In the lab, CoO (Fm-3m) shows a density of 6.46 g/cm³ and a cohesive energy of 937 kJ/mol (heats of formation). According to r²SCAN+rVV10, zinc blende CoO has a ρ_calc of 5.51 g/cm³, a ΔE vs. competing phases of 100 meV/atom and an E_coh per atom of 5.05 eV per atom.

Experiment gives LiOH(H2O) (monoclinic, C2/m) a density of 1.51 g/cm³. According to r²SCAN+rVV10, LiOH·H2O (Pm, no. 6) has a ρ_calc of 1.57 g/cm³, a ΔE vs. competing phases of 20 meV/atom and an E_coh per atom of 3.76 eV per atom.

Measurements on MnO2 (I4/m) find a density of 4.21 g/cm³ (α). Measurements on MnO2 (phase not stated) find a cohesive energy of 1299.1 kJ/mol (298 K). At the r²SCAN level, α-MnO2 shows a ρ_calc of 4.32 g/cm³, a ΔE vs. competing phases of 15 meV/atom and an E_coh per atom of 4.96 eV per atom.

According to GGA-PBE, CaKH3 (Pnma, no. 62) has a ρ_calc of 1.54 g/cm³, a ΔE vs. competing phases of 37 meV/atom and an E_coh per atom of 2.30 eV per atom.

Measurements on AgI (phase not stated) find a density of 5.67 g/cm³ (298 K). According to r²SCAN+D4, AgI (P3m1) has a ρ_calc of 6.60 g/cm³ and a ΔE vs. competing phases of 35 meV/atom.

According to r²SCAN, HfAl2Se4 (P3m1, no. 156) has a ρ_calc of 4.90 g/cm³, a ΔE vs. competing phases of 12 meV/atom and an E_coh per atom of 4.52 eV per atom.

According to r²SCAN+U, CrRuO4 (P-421m) has a ρ_calc of 5.88 g/cm³, a ΔE vs. competing phases of -24 meV/atom and a total density of states (TDOS) at EF of 0.39 per eV per atom.

According to r²SCAN, Rh2Mn4Sr3As6 (I4/mmm, no. 139) has a ρ_calc of 5.94 g/cm³, a ΔE vs. competing phases of 9 meV/atom, an E_coh per atom of 4.00 eV per atom and a total density of states (TDOS) at EF of 0.33 per eV per atom.

According to r²SCAN, KNaBe2H6 (I4/mmm) has a ρ_calc of 1.19 g/cm³ and an E_coh per atom of 2.60 eV per atom.

According to r²SCAN, Mo2Li3N4 (R-3m, no. 166) has a ρ_calc of 5.01 g/cm³, an E_coh per atom of 4.55 eV per atom and a total density of states (TDOS) at EF of 0.162 per eV per atom.

According to r²SCAN+rVV10, VPa2O6 (C2/m, no. 12) has a ρ_calc of 9.17 g/cm³, a ΔE vs. competing phases of 10 meV/atom, an E_coh per atom of 7.49 eV per atom and a total density of states (TDOS) at EF of 0.32 per eV per atom.

According to r²SCAN, AuEr3 (Pnma, no. 62) has a ρ_calc of 10.72 g/cm³ and a total density of states (TDOS) at EF of 0.54 per eV per atom.

According to r²SCAN+rVV10, Tl2CaBa4Sb (I4/mcm, no. 140) has a ρ_calc of 5.82 g/cm³, an E_coh per atom of 3.02 eV per atom and a total density of states (TDOS) at EF of 0.266 per eV per atom.

According to r²SCAN+U, WCoPb2O6 (C2/m, no. 12) has a ρ_calc of 9.78 g/cm³ and a ΔE vs. competing phases of 19 meV/atom.

According to r²SCAN+rVV10, Nb4Se (P42/m) has a ρ_calc of 8.12 g/cm³, a ΔE vs. competing phases of 6 meV/atom, an E_coh per atom of 6.33 eV per atom and a total density of states (TDOS) at EF of 0.69 per eV per atom.

In experiments on MnO (Fm-3m), the density is 5.39 g/cm³ (single crystal, 298 K) and the cohesive energy is 915.1 kJ/mol (enthalpy of atomisation at 298 K). At the GGA-PBE level, MnO (P42/mnm) shows a ρ_calc of 4.37 g/cm³, a ΔE vs. competing phases of 69 meV/atom and an E_coh per atom of 4.85 eV per atom.

At the r²SCAN level, Hf2CN (P4/mmm, no. 123) shows a ρ_calc of 13.22 g/cm³, a ΔE vs. competing phases of 12 meV/atom, an E_coh per atom of 7.84 eV per atom and a total density of states (TDOS) at EF of 0.21 per eV per atom.

According to r²SCAN, W2KrTe4 (P-3m1, no. 164) has a ρ_calc of 7.68 g/cm³, a ΔE vs. competing phases of 45 meV/atom and an E_coh per atom of 3.64 eV per atom.

At the r²SCAN+U level, V3TaO6 (R3, no. 146) shows a ρ_calc of 6.59 g/cm³ and a ΔE vs. competing phases of -19 meV/atom.

According to r²SCAN, RhCoMnGe (F-43m, no. 216) has a ρ_calc of 9.39 g/cm³, an E_coh per atom of 4.74 eV per atom and a total density of states (TDOS) at EF of 0.27 per eV per atom.

In experiments on Sc2S3 (Fddd), the density is 2.91 g/cm³ and the cohesive energy is 5.71 eV per atom (heats of formation). According to r²SCAN+rVV10, Sc2S3 (Pbcn, no. 60) has a ρ_calc of 3.04 g/cm³ and an E_coh per atom of 5.67 eV per atom.

At the r²SCAN level, Cu2HfSi2 (I4/mmm, no. 139) shows a ρ_calc of 8.57 g/cm³, a ΔE vs. competing phases of 16 meV/atom, an E_coh per atom of 5.09 eV per atom and a total density of states (TDOS) at EF of 0.21 per eV per atom.

According to r²SCAN, MgKAs (P4/nmm, no. 129) has a ρ_calc of 2.85 g/cm³.

According to r²SCAN, Cr2Mn3Se6 (R-3, no. 148) has a ρ_calc of 5.58 g/cm³ and an E_coh per atom of 3.74 eV per atom.

According to r²SCAN, YBO2Se (Cmc21, no. 36) has a ρ_calc of 3.60 g/cm³, a ΔE vs. competing phases of -2 meV/atom and an E_coh per atom of 6.42 eV per atom.

At the r²SCAN+U level, Cr8CdCa3O16 (Pm, no. 6) shows a ρ_calc of 5.22 g/cm³ and a ΔE vs. competing phases of 12 meV/atom.

According to r²SCAN+rVV10, IrLiTe2 (P-3m1, no. 164) has a ρ_calc of 8.76 g/cm³, a ΔE vs. competing phases of 50 meV/atom and an E_coh per atom of 4.14 eV per atom.

According to r²SCAN, Ni2USi3 (I4/mmm, no. 139) has a ρ_calc of 8.07 g/cm³, a ΔE vs. competing phases of 43 meV/atom, an E_coh per atom of 5.36 eV per atom and a total density of states (TDOS) at EF of 0.55 per eV per atom.

According to r²SCAN+rVV10, TlMo3Se3 (P63/m) has a ρ_calc of 7.73 g/cm³ and an E_coh per atom of 4.64 eV per atom.

According to r²SCAN, CdCuO2 (C2, no. 5) has a ρ_calc of 7.26 g/cm³, a ΔE vs. competing phases of 96 meV/atom and an E_coh per atom of 3.58 eV per atom.

According to r²SCAN, Ti2Zr2O7 (P-1, no. 2) has a ρ_calc of 5.07 g/cm³, a ΔE vs. competing phases of 95 meV/atom and an E_coh per atom of 7.08 eV per atom.

At the r²SCAN level, CoCuCs3O5 (P-1, no. 2) shows a ρ_calc of 4.52 g/cm³ and an E_coh per atom of 3.75 eV per atom.